Relaxed structures from a DFT study of interstitial O in amorphous Ga-Zn oxide (Ga:Zn = 1:1)

They can include metastable forms and reference structures, such as a clean host or a free molecule. Learned potentials proposed many of the starting structures, and made any amorphous part.

A periodic cell (Ga36O90Zn36), relaxed in r2SCAN:
162
Lattice="12.6413 0 0 0 12.6413 0 0 0 12.6413" pbc="T T T"
O 10.988 1.27 0.112
Zn 3.024 6.667 0.151
O 7.87 12.194 0.16
O 5.69 9.805 0.3
Ga 10.329 2.953 0.464
O 3.909 3.349 0.496
Zn 8.759 7.733 0.501
O 11.371 4.479 0.764
O 8.888 5.728 0.988
O 3.27 8.433 1.044
O 6.443 4.517 1.134
O 10.795 7.709 1.052
Ga 4.051 10.254 1.18
Zn 7.602 1.097 1.285
Ga 11.633 9.37 1.299
O 10.856 11.068 1.284
Zn 2.484 1.009 1.448
Ga 2.511 4.174 1.431
Zn 12.045 0.375 1.454
Zn 7.168 10.893 1.506
O 8.901 2.678 1.613
Ga 5.349 3.103 1.604
Zn 6.299 8.27 1.567
O 8.131 9.084 1.702
O 1.083 12.311 1.73
O 2.93 5.867 1.912
Ga 8.032 4.411 2.117
Ga 10.65 5.943 2.12
O 1.728 2.722 2.214
O 5.378 11.336 2.2
O 0.488 9.269 2.353
O 6.399 1.891 2.544
Zn 3.551 7.545 2.797
Ga 1.332 10.87 2.816
O 8.33 12.007 2.768
O 12.378 5.99 2.917
O 3.121 10.573 2.862
Ga 10.106 11.639 3.004
O 5.429 7.792 3.144
O 11.087 0.542 3.178
O 3.474 0.89 3.151
O 9.686 4.654 3.154
O 4.29 3.537 3.331
Zn 0.665 7.631 3.419
Zn 10.015 2.681 3.469
Zn 9.017 8.854 3.466
Ga 4.345 11.976 3.566
O 7.095 4.657 3.722
Ga 2.696 2.521 3.831
O 10.549 10.053 3.78
O 11.862 2.984 3.913
O 9.859 7.14 3.873
Ga 12.635 4.576 4.129
Ga 6.858 1.648 4.275
O 2.381 7.39 4.363
Zn 7.488 11.351 4.42
O 8.691 1.738 4.549
Ga 5.516 4.242 4.546
O 1.829 4.265 4.487
O 7.492 9.485 4.487
O 0.706 11.286 4.548
Zn 12.36 1.268 4.572
Zn 8.585 5.52 4.673
Ga 6.256 8.184 4.734
O 6.057 12.639 4.742
Ga 2.83 5.71 5.025
O 1.783 1.476 5.239
O 12.506 8.218 5.235
Zn 11.863 10.121 5.195
Ga 11.008 7.117 5.293
O 3.69 11.637 5.401
O 6.116 2.765 5.548
O 4.621 5.568 5.468
O 7.367 6.899 5.543
O 11.811 5.465 5.587
Ga 1.923 12.231 5.557
O 8.975 11.695 5.678
Ga 9.508 0.81 5.92
O 11.319 0.808 6.153
O 8.994 4.348 6.19
O 5.17 8.447 6.199
Zn 5.158 0.055 6.404
Zn 1.548 8.111 6.373
Zn 4.136 9.967 6.559
O 2.042 6.122 6.705
Zn 7.637 3.109 6.798
O 10.021 6.911 6.947
Zn 5.424 6.67 7.016
O 10.941 9.8 6.951
Ga 8.228 7.458 7.083
Ga 9.246 10.557 7.067
Zn 2.451 1.915 7.217
Zn 0.176 5.845 7.195
O 2.352 9.642 7.182
O 3.476 3.566 7.332
O 1.29 12.361 7.279
O 8.608 1.494 7.361
Ga 10.167 5.006 7.383
O 8.058 9.218 7.582
O 4.258 0.992 7.802
Zn 12.262 1.02 7.765
O 5.312 11.086 7.858
Ga 2.973 5.137 8.005
O 11.809 4.469 8.118
O 7.073 6.572 8.229
O 0.225 7.551 8.176
O 0.992 2.148 8.441
O 6.624 3.566 8.402
Ga 11.73 8.991 8.424
Ga 1.675 10.905 8.35
Zn 4.886 2.828 8.484
O 4.193 6.37 8.542
O 9.123 11.568 8.586
Zn 6.497 9.722 8.667
Ga 9.126 0.729 8.944
O 9.298 4.726 9.025
Ga 7.452 5.014 9.093
Ga 4.455 12.242 9.054
Ga 0.477 3.671 9.213
O 0.234 10.236 9.183
O 10.846 1.478 9.264
O 1.758 5.008 9.418
O 2.834 11.598 9.646
Zn 10.406 3.352 9.844
Zn 1.029 6.89 9.848
O 5.312 8.636 9.96
O 10.684 8.863 9.952
Ga 4.092 7.289 10.124
Zn 9.35 10.315 10.091
O 8.067 1.139 10.346
O 4.189 2.845 10.305
O 7.418 10.214 10.502
O 5.292 0.095 10.575
O 12.204 3.449 10.796
Zn 11.664 0.805 10.908
O 2.425 7.76 10.863
O 7.264 4.845 10.957
Zn 12.214 10.702 10.957
O 10.506 11.631 10.973
Zn 7.089 12.205 11.03
Zn 7.484 2.75 11.231
O 12.319 6.391 11.161
Zn 3.295 4.196 11.261
O 0.544 12.366 11.287
O 9.443 7.032 11.375
Ga 6.335 8.995 11.443
Ga 2.324 12.102 11.425
O 4.308 5.957 11.454
Ga 11.152 7.762 11.456
Ga 4.669 1.605 11.58
O 9.415 3.547 11.586
Ga 8.906 5.346 11.765
Ga 12.583 4.787 12.044
O 12.43 9.145 12.178
O 3.152 0.841 12.291
Zn 6.004 5.645 12.312
Zn 1.83 9.034 12.304
O 1.737 4.739 12.399
O 6.786 7.46 12.425
O 6.205 2.033 12.522
O 2.8 10.679 12.461
Zn 9.744 12.065 12.628

A periodic cell (Ga36O91Zn36), relaxed in r2SCAN:
163
Lattice="12.6413 0 0 0 12.6413 0 0 0 12.6413" pbc="T T T"
Zn 2.974 6.537 0.123
Zn 9.425 11.368 0.091
O 11.143 1.405 0.159
O 7.755 12.312 0.223
Zn 8.78 7.599 0.425
O 8.516 9.537 0.395
O 5.522 9.99 0.417
Ga 10.408 3.005 0.501
O 3.902 3.196 0.47
O 11.392 4.595 0.709
O 8.835 5.67 0.875
Ga 3.721 9.995 0.876
O 3.1 8.261 1.007
O 6.437 4.45 1.136
O 10.899 11.086 1.311
Zn 12.002 0.311 1.432
Zn 2.45 0.985 1.429
Ga 5.447 2.935 1.489
Ga 2.609 4.096 1.468
O 10.569 7.714 1.452
Ga 11.507 9.327 1.459
Zn 8.015 1.075 1.584
Zn 6.869 11.25 1.55
O 1.082 12.258 1.607
O 9.012 2.772 1.696
Zn 6.258 8.448 1.69
O 8.033 9.42 1.831
O 3.134 5.752 1.919
Ga 8.037 4.479 2.11
Ga 10.773 5.927 2.078
O 1.768 2.68 2.25
O 0.542 9.22 2.24
O 3.185 10.626 2.547
O 6.504 1.83 2.567
Ga 1.34 10.843 2.696
Zn 3.642 7.418 2.79
O 8.468 12.125 2.772
O 12.475 6.005 2.896
O 3.529 0.814 3.096
O 9.709 4.826 3.135
O 5.799 11.08 3.072
Ga 10.19 11.654 3.112
O 5.469 7.827 3.235
O 11.28 0.454 3.262
O 4.349 3.46 3.313
Zn 0.716 7.656 3.422
Ga 4.27 11.857 3.544
Zn 10.043 2.93 3.596
Zn 9.155 8.845 3.581
O 10.733 9.968 3.627
O 7.136 4.817 3.7
Ga 2.787 2.47 3.832
O 11.913 3.057 3.852
Ga 0.081 4.623 4.133
O 9.779 7.188 4.243
Ga 6.924 1.723 4.344
O 2.431 7.375 4.334
Zn 7.408 11.341 4.33
O 8.782 1.86 4.534
O 1.89 4.25 4.502
Ga 5.55 4.311 4.467
O 0.863 11.159 4.479
Zn 12.395 1.368 4.595
O 7.659 9.456 4.582
Zn 8.59 5.618 4.749
Ga 6.317 8.252 4.82
Ga 2.875 5.706 5.03
O 6.434 0.154 5.138
Zn 11.963 10.103 5.142
O 1.841 1.455 5.233
O 12.586 8.21 5.24
O 4.661 5.611 5.431
O 3.711 11.634 5.377
O 6.182 2.922 5.528
Ga 11.074 7.15 5.473
O 9.191 11.673 5.482
O 11.88 5.481 5.586
Ga 1.927 12.208 5.56
O 7.296 6.904 5.726
Ga 9.546 0.822 5.857
O 11.344 0.948 6.167
O 9.028 4.421 6.25
O 5.208 8.505 6.263
Zn 1.596 8.087 6.387
Zn 5.208 0.066 6.476
Zn 4.133 9.992 6.587
O 2.107 6.121 6.717
Zn 7.667 3.151 6.808
O 10.942 9.751 6.823
Ga 9.256 10.569 6.936
Zn 5.521 6.677 7.008
O 10.089 6.926 7.14
Zn 2.478 1.973 7.179
Zn 0.261 5.742 7.183
Ga 8.281 7.482 7.202
O 2.355 9.632 7.196
O 1.163 12.264 7.228
O 8.613 1.498 7.292
O 3.543 3.586 7.306
Ga 10.174 5.019 7.503
O 8.086 9.268 7.63
O 4.2 0.982 7.806
Zn 12.259 0.984 7.811
O 5.269 11.075 7.906
Ga 3.068 5.149 8.01
O 11.836 4.45 8.137
O 0.229 7.512 8.099
Ga 11.705 8.941 8.3
Ga 1.603 10.863 8.347
O 1.022 2.134 8.402
O 6.622 3.575 8.407
O 7.138 6.615 8.372
Zn 4.901 2.797 8.495
O 9.215 11.596 8.461
O 4.273 6.396 8.552
Zn 6.457 9.72 8.712
Ga 9.098 0.744 8.875
O 9.307 4.673 9.129
Ga 7.445 4.999 9.14
Ga 4.384 12.235 9.068
Ga 0.523 3.64 9.211
O 0.191 10.123 9.194
O 10.832 1.413 9.297
O 1.815 4.981 9.392
O 2.744 11.615 9.612
Zn 1.086 6.861 9.725
O 10.564 8.82 9.749
Zn 10.446 3.266 9.889
Zn 9.261 10.314 9.937
O 5.351 8.661 10.115
Ga 4.162 7.281 10.163
O 8.027 1.16 10.266
O 4.085 2.783 10.27
O 7.362 10.317 10.506
O 5.24 0.085 10.57
O 12.244 3.507 10.79
O 2.433 7.686 10.811
Zn 12.07 10.637 10.936
Zn 11.386 0.66 11.034
O 7.245 4.827 10.996
O 12.393 6.442 11.1
O 10.328 11.515 11.066
Zn 7.057 12.312 11.058
Ga 11.116 7.745 11.168
O 0.387 12.299 11.171
Zn 7.47 2.698 11.294
Zn 3.34 4.19 11.255
O 9.501 6.929 11.317
Ga 2.15 12.051 11.374
O 4.361 5.924 11.467
Ga 4.566 1.568 11.573
O 9.424 3.448 11.609
Ga 6.384 9.134 11.587
Ga 8.944 5.241 11.689
Ga 0.001 4.842 12.004
Zn 1.519 8.822 12.158
O 12.155 9.032 12.182
O 2.501 10.469 12.238
O 3.107 0.67 12.284
O 1.787 4.773 12.44
Zn 6.049 5.694 12.393
O 6.123 1.992 12.484
O 6.713 7.573 12.607

A periodic cell (Ga36O91Zn36), relaxed in HSE06:
163
Lattice="12.6413 0 0 0 12.6413 0 0 0 12.6413" pbc="T T T"
Zn 2.987 6.526 0.132
Zn 9.428 11.358 0.106
O 11.157 1.417 0.159
O 7.764 12.315 0.235
Zn 8.799 7.592 0.408
O 8.545 9.524 0.444
O 5.512 9.977 0.416
Ga 10.412 3.01 0.494
O 3.904 3.196 0.49
O 11.402 4.593 0.701
O 8.835 5.664 0.854
Ga 3.715 9.991 0.878
O 3.08 8.263 0.996
O 6.449 4.44 1.117
O 10.91 11.065 1.32
Zn 12.012 0.315 1.431
Zn 2.453 0.983 1.429
O 10.595 7.701 1.432
Ga 11.528 9.311 1.417
Ga 5.464 2.93 1.472
Ga 2.622 4.097 1.492
Zn 8.035 1.075 1.609
Zn 6.877 11.247 1.554
O 1.088 12.252 1.603
O 9.024 2.782 1.692
Zn 6.272 8.46 1.691
O 8.041 9.429 1.826
O 3.154 5.749 1.925
Ga 8.04 4.486 2.097
Ga 10.787 5.921 2.064
O 1.774 2.68 2.254
O 0.526 9.228 2.259
O 3.181 10.623 2.543
O 6.511 1.84 2.565
Ga 1.336 10.845 2.7
Zn 3.639 7.426 2.793
O 8.485 12.124 2.777
O 12.47 6.001 2.906
O 3.527 0.805 3.095
O 9.701 4.847 3.119
O 5.797 11.099 3.065
Ga 10.205 11.651 3.099
O 5.465 7.844 3.228
O 11.293 0.444 3.253
O 4.344 3.451 3.317
Zn 0.699 7.659 3.435
Ga 4.264 11.852 3.541
Zn 10.027 2.961 3.61
Zn 9.149 8.869 3.624
O 7.125 4.837 3.675
O 10.713 9.992 3.672
Ga 2.791 2.459 3.831
O 11.898 3.067 3.869
Ga 0.077 4.624 4.143
Ga 6.921 1.73 4.343
O 9.769 7.2 4.255
O 2.421 7.368 4.327
Zn 7.408 11.356 4.334
Ga 5.547 4.317 4.45
O 8.78 1.859 4.536
O 1.884 4.254 4.496
O 0.87 11.164 4.481
Zn 12.377 1.374 4.596
O 7.633 9.469 4.595
Zn 8.571 5.633 4.742
Ga 6.303 8.259 4.817
Ga 2.865 5.705 5.024
O 6.419 0.169 5.131
O 1.852 1.452 5.231
Zn 11.962 10.109 5.154
O 12.571 8.211 5.253
O 4.648 5.602 5.418
O 3.709 11.629 5.372
O 6.197 2.944 5.51
Ga 11.067 7.146 5.475
O 9.157 11.682 5.52
O 11.881 5.487 5.591
Ga 1.931 12.21 5.557
O 7.285 6.919 5.724
Ga 9.535 0.822 5.861
O 11.332 0.94 6.165
O 9.021 4.433 6.242
O 5.188 8.496 6.25
Zn 1.586 8.081 6.392
Zn 5.204 0.041 6.478
Zn 4.122 9.983 6.592
O 2.099 6.117 6.708
Zn 7.667 3.154 6.808
O 10.938 9.765 6.844
Zn 5.51 6.676 6.997
Ga 9.252 10.573 6.956
O 10.076 6.924 7.135
Zn 2.481 1.971 7.184
Zn 0.25 5.743 7.194
Ga 8.271 7.484 7.197
O 2.344 9.63 7.197
O 1.17 12.262 7.224
O 8.621 1.506 7.299
O 3.54 3.584 7.319
Ga 10.162 5.023 7.496
O 8.086 9.265 7.64
O 4.208 0.975 7.811
Zn 12.25 0.984 7.807
O 5.261 11.067 7.91
Ga 3.058 5.149 7.998
O 11.815 4.438 8.129
O 0.218 7.513 8.103
Ga 11.706 8.945 8.304
Ga 1.603 10.866 8.343
O 1.009 2.14 8.388
O 6.623 3.577 8.409
O 7.134 6.607 8.359
Zn 4.9 2.798 8.5
O 4.265 6.383 8.549
O 9.199 11.597 8.479
Zn 6.459 9.722 8.724
Ga 9.092 0.745 8.879
O 9.302 4.674 9.119
Ga 7.446 5 9.131
Ga 4.38 12.231 9.065
Ga 0.513 3.64 9.198
O 0.195 10.124 9.186
O 10.822 1.411 9.304
O 1.782 4.991 9.346
O 2.742 11.617 9.606
Zn 1.086 6.853 9.725
O 10.58 8.825 9.763
Zn 10.453 3.274 9.882
Zn 9.259 10.312 9.948
O 5.349 8.644 10.116
Ga 4.161 7.266 10.156
O 8.015 1.158 10.26
O 4.096 2.776 10.281
O 7.357 10.304 10.522
O 5.238 0.06 10.57
O 12.253 3.517 10.782
O 2.443 7.682 10.793
Zn 12.066 10.636 10.922
Zn 11.389 0.653 11.04
O 7.256 4.83 10.985
O 12.408 6.44 11.112
O 10.327 11.507 11.079
Zn 7.062 12.311 11.07
Ga 11.133 7.736 11.165
O 0.391 12.292 11.164
Zn 7.469 2.7 11.286
Zn 3.392 4.167 11.316
O 9.524 6.918 11.311
Ga 2.15 12.052 11.369
O 4.372 5.926 11.473
Ga 4.572 1.54 11.559
O 9.431 3.451 11.603
Ga 6.365 9.126 11.585
Ga 8.95 5.237 11.676
Ga 0.019 4.835 12.004
Zn 1.548 8.825 12.133
O 12.175 9.027 12.17
O 2.517 10.476 12.229
O 3.102 0.676 12.273
Zn 6.074 5.705 12.385
O 6.114 1.989 12.471
O 1.798 4.768 12.454
O 6.728 7.583 12.606

A periodic cell (Ga36O90Zn36), relaxed in r2SCAN:
162
Lattice="12.6413 0 0 0 12.6413 0 0 0 12.6413" pbc="T T T"
O 10.97 1.28 0.109
Zn 2.937 6.553 0.127
O 7.831 12.241 0.206
O 5.552 9.989 0.39
Ga 10.351 2.969 0.475
O 3.903 3.239 0.477
Zn 8.746 7.743 0.591
O 11.384 4.517 0.744
O 8.851 5.734 0.949
Ga 3.78 10.02 0.909
O 3.125 8.285 1.014
O 6.441 4.491 1.123
O 10.877 11.106 1.241
O 10.691 7.704 1.327
Zn 12.067 0.339 1.389
Zn 2.531 0.97 1.448
Ga 5.437 2.99 1.498
Ga 2.58 4.106 1.473
Ga 11.522 9.361 1.474
Zn 7.883 1.043 1.556
Zn 7.191 10.967 1.554
O 1.122 12.278 1.624
O 8.962 2.741 1.671
Zn 6.297 8.438 1.707
O 8.137 9.161 1.757
O 3.068 5.776 1.924
Ga 8.032 4.474 2.116
Ga 10.731 5.933 2.081
O 1.782 2.657 2.244
O 0.57 9.247 2.233
O 6.472 1.871 2.572
O 3.241 10.665 2.566
Ga 1.396 10.853 2.707
Zn 3.644 7.433 2.795
O 8.472 12.104 2.761
O 12.438 6.005 2.906
O 5.886 11.012 2.982
Ga 10.207 11.66 3.036
O 3.591 0.815 3.113
O 9.701 4.783 3.148
O 11.277 0.479 3.194
O 4.336 3.493 3.318
O 5.469 7.833 3.251
Zn 0.704 7.655 3.4
Zn 9.058 8.87 3.514
Ga 4.422 11.882 3.54
Zn 10.029 2.881 3.569
O 10.723 9.967 3.56
O 7.119 4.789 3.704
Ga 2.796 2.47 3.831
O 11.893 3.047 3.876
Ga 0.045 4.622 4.142
O 9.772 7.198 4.136
Ga 6.896 1.741 4.345
O 2.415 7.39 4.334
Zn 7.407 11.337 4.33
O 8.752 1.834 4.532
O 1.863 4.26 4.488
Ga 5.535 4.319 4.491
O 0.852 11.171 4.473
Zn 12.41 1.345 4.556
Zn 8.582 5.618 4.726
O 7.69 9.476 4.739
Ga 6.323 8.272 4.829
O 6.275 0.142 4.994
Ga 2.842 5.713 5.023
Zn 11.925 10.107 5.113
O 1.842 1.455 5.202
O 12.555 8.219 5.219
Ga 11.033 7.163 5.412
O 3.738 11.612 5.352
O 4.624 5.602 5.451
O 9.131 11.689 5.502
Ga 1.966 12.207 5.514
O 6.164 2.919 5.554
O 11.837 5.492 5.593
O 7.286 6.888 5.7
Ga 9.528 0.821 5.865
O 11.339 0.902 6.122
O 9.012 4.408 6.227
O 5.207 8.502 6.278
Zn 1.57 8.105 6.372
Zn 5.198 0.057 6.47
Zn 4.126 9.989 6.57
O 2.066 6.128 6.708
Zn 7.659 3.158 6.829
O 10.912 9.773 6.815
Ga 9.204 10.556 6.932
Zn 5.479 6.674 7.009
O 10.054 6.938 7.083
Zn 2.464 1.915 7.207
Zn 0.212 5.796 7.192
Ga 8.247 7.478 7.181
O 2.341 9.648 7.181
O 1.259 12.338 7.207
O 8.6 1.495 7.305
O 3.493 3.566 7.326
Ga 10.161 5.036 7.458
Zn 12.249 1.035 7.745
O 8.08 9.245 7.675
O 4.223 0.988 7.813
O 5.277 11.081 7.896
Ga 3.01 5.141 8.001
O 11.812 4.465 8.138
O 0.212 7.554 8.118
O 7.09 6.619 8.349
Ga 11.691 8.989 8.307
Ga 1.619 10.907 8.319
O 0.998 2.132 8.427
Zn 4.891 2.821 8.489
O 6.634 3.564 8.451
O 4.224 6.375 8.548
O 9.127 11.586 8.464
Zn 6.446 9.704 8.696
Ga 9.094 0.734 8.893
O 9.295 4.741 9.098
Ga 7.434 5.026 9.146
O 0.164 10.231 9.14
Ga 4.405 12.238 9.067
O 10.819 1.482 9.244
Ga 0.488 3.648 9.213
O 1.762 4.996 9.393
O 2.756 11.632 9.611
Zn 1.004 6.857 9.766
O 10.589 8.839 9.784
Zn 10.404 3.334 9.87
Zn 9.259 10.31 9.957
Ga 4.084 7.272 10.145
O 5.251 8.677 10.052
O 8.067 1.155 10.323
O 4.109 2.792 10.284
O 5.274 0.084 10.564
O 7.362 10.261 10.552
O 12.22 3.46 10.803
O 2.373 7.676 10.841
Zn 11.549 0.77 10.901
Zn 12.109 10.673 10.925
O 10.398 11.601 10.924
O 7.247 4.884 11.005
O 12.291 6.403 11.114
Zn 7.075 12.269 11.064
Zn 7.485 2.739 11.287
Zn 3.338 4.182 11.28
Ga 11.095 7.785 11.258
O 0.436 12.336 11.261
O 9.416 7.09 11.439
Ga 2.207 12.06 11.387
O 4.326 5.939 11.467
Ga 6.259 9.1 11.531
Ga 4.616 1.57 11.568
O 9.409 3.55 11.606
Ga 8.908 5.359 11.753
Ga 12.603 4.813 12.024
Zn 1.546 8.862 12.217
O 12.2 9.089 12.168
O 3.16 0.687 12.29
O 2.562 10.489 12.254
O 1.755 4.759 12.438
Zn 6.022 5.732 12.38
O 6.157 2.009 12.501
O 6.704 7.598 12.551
Zn 9.686 11.966 12.616

A periodic cell (Ga36O90Zn36), relaxed in HSE06:
162
Lattice="12.6413 0 0 0 12.6413 0 0 0 12.6413" pbc="T T T"
O 10.986 1.297 0.121
Zn 2.949 6.54 0.132
O 7.841 12.251 0.223
O 5.535 9.968 0.39
Ga 10.352 2.979 0.474
O 3.904 3.233 0.494
Zn 8.752 7.734 0.593
O 11.39 4.522 0.733
O 8.852 5.727 0.932
Ga 3.764 10.008 0.898
O 3.093 8.282 1
O 6.449 4.481 1.106
O 10.691 7.702 1.336
O 10.877 11.087 1.253
Zn 12.07 0.349 1.408
Zn 2.525 0.967 1.44
Ga 11.534 9.349 1.45
Ga 5.452 2.981 1.482
Ga 2.592 4.103 1.492
Zn 7.909 1.043 1.596
Zn 7.201 10.972 1.567
O 1.122 12.268 1.613
O 8.971 2.755 1.672
Zn 6.304 8.447 1.702
O 8.139 9.162 1.75
O 3.091 5.767 1.925
Ga 8.031 4.482 2.107
Ga 10.741 5.926 2.065
O 1.786 2.656 2.246
O 0.553 9.254 2.253
O 6.478 1.881 2.575
O 3.231 10.656 2.552
Ga 1.388 10.855 2.708
Zn 3.636 7.436 2.793
O 8.49 12.101 2.772
O 12.429 6.002 2.911
O 5.883 11.053 2.974
Ga 10.22 11.649 3.041
O 3.584 0.806 3.104
O 9.692 4.807 3.134
O 11.298 0.451 3.204
O 5.458 7.849 3.237
O 4.331 3.479 3.325
Zn 0.688 7.656 3.413
Zn 9.055 8.878 3.522
Ga 4.398 11.87 3.525
Zn 10.011 2.924 3.6
O 10.711 9.973 3.593
O 7.106 4.814 3.681
Ga 2.799 2.454 3.826
O 11.88 3.054 3.88
Ga 0.041 4.623 4.145
O 9.755 7.208 4.162
Ga 6.895 1.746 4.349
O 2.405 7.379 4.323
Zn 7.404 11.347 4.339
O 8.752 1.835 4.536
O 1.854 4.262 4.478
Ga 5.532 4.324 4.475
O 0.865 11.172 4.475
Zn 12.39 1.356 4.568
Zn 8.562 5.632 4.723
O 7.66 9.48 4.713
Ga 6.307 8.274 4.819
O 6.305 0.159 5.025
Ga 2.833 5.71 5.014
Zn 11.927 10.106 5.121
O 1.856 1.45 5.204
O 12.544 8.215 5.232
O 3.738 11.611 5.343
O 4.612 5.595 5.436
Ga 11.026 7.157 5.415
O 6.179 2.943 5.538
O 9.122 11.69 5.533
Ga 1.969 12.207 5.518
O 11.836 5.494 5.592
O 7.271 6.903 5.701
Ga 9.517 0.819 5.871
O 11.325 0.912 6.13
O 9.005 4.421 6.224
O 5.185 8.494 6.255
Zn 1.563 8.097 6.378
Zn 5.2 0.035 6.472
Zn 4.119 9.983 6.576
O 2.06 6.122 6.698
Zn 7.66 3.158 6.831
O 10.921 9.789 6.839
Zn 5.473 6.677 6.996
Ga 9.216 10.565 6.957
O 10.044 6.937 7.081
Zn 2.471 1.925 7.207
Zn 0.205 5.788 7.194
Ga 8.24 7.483 7.174
O 2.335 9.645 7.178
O 1.253 12.324 7.204
O 8.604 1.498 7.313
O 3.499 3.571 7.339
Ga 10.15 5.042 7.456
O 8.08 9.249 7.667
O 4.228 0.983 7.813
Zn 12.242 1.031 7.751
O 5.272 11.073 7.9
Ga 3.006 5.146 7.99
O 11.795 4.454 8.13
O 0.201 7.546 8.118
O 7.092 6.617 8.339
Ga 11.698 8.986 8.313
Ga 1.62 10.902 8.318
O 0.991 2.141 8.406
O 6.636 3.573 8.45
Zn 4.894 2.823 8.495
O 4.218 6.375 8.543
O 9.124 11.59 8.485
Zn 6.455 9.712 8.71
Ga 9.092 0.738 8.898
O 9.293 4.742 9.093
Ga 7.438 5.031 9.139
O 0.182 10.208 9.146
Ga 4.404 12.237 9.062
Ga 0.482 3.648 9.198
O 10.814 1.478 9.257
O 1.74 5.001 9.354
O 2.76 11.631 9.602
Zn 1.008 6.849 9.76
O 10.6 8.842 9.791
Zn 10.412 3.341 9.866
Zn 9.262 10.311 9.971
Ga 4.089 7.265 10.138
O 5.26 8.663 10.059
O 8.059 1.155 10.32
O 4.118 2.787 10.293
O 5.272 0.068 10.562
O 7.361 10.257 10.565
O 12.23 3.473 10.793
O 2.384 7.673 10.817
Zn 11.545 0.768 10.919
Zn 12.109 10.674 10.915
O 10.399 11.594 10.944
O 7.26 4.888 10.995
O 12.308 6.407 11.125
Zn 7.075 12.277 11.082
O 0.442 12.334 11.23
Zn 7.487 2.74 11.285
Zn 3.374 4.167 11.32
Ga 11.106 7.78 11.251
O 9.438 7.082 11.44
Ga 2.208 12.061 11.374
O 4.333 5.941 11.467
Ga 6.258 9.095 11.535
Ga 4.618 1.55 11.557
O 9.418 3.554 11.603
Ga 8.915 5.358 11.744
Ga 12.619 4.811 12.02
Zn 1.562 8.862 12.179
O 12.206 9.083 12.166
O 2.567 10.493 12.238
O 3.154 0.689 12.277
O 1.763 4.754 12.45
Zn 6.04 5.737 12.369
O 6.147 2.007 12.488
O 6.716 7.599 12.548
Zn 9.69 11.95 12.634
